Computed values

Task: estimate the TPSS result for Sr₃HfTi₂O₉ in P4/mmm (+1.6% biaxial strain in the (110) plane).
Answer: calculated band gap Eg 1.79 eV